crystal & system & theory & remark & log10 of the rate of crossing the barrier in s⁻¹ (from the gas at 1 Torr, per free site, 400 °C) & log10 of the rate of crossing the barrier in s⁻¹ (from the gas at 1 Torr, per free site, 600 °C) & log10 of the rate of crossing the barrier in s⁻¹ (from the gas at 1 Torr, per free site, 800 °C) & log10 of the rate of crossing the barrier in s⁻¹ (from the gas at 1 Torr, per free site, 1000 °C) & log10 of the rate constant of crossing the barrier in s⁻¹ (from the adsorbed state, 400 °C) & log10 of the rate constant of crossing the barrier in s⁻¹ (from the adsorbed state, 600 °C) \\
\hline
clean Si(001)-2×1 & reaction SiH3CH3(g) → SiH2CH3* + H* (dissociative adsorption) at neighbouring atoms of two dimers in one row (bare Si and bare Si), 2.36 nm² cell & transition-state theory on rev-vdW-DF2//r2SCAN+rVV10 & r2SCAN+rVV10 missed its lab check on barriers; a state with two lone dangling bonds may have a lower, spin-polarized form & 2.2 & 2.2 & 2.2 & 2.3 & 9.1 & 9.9 \\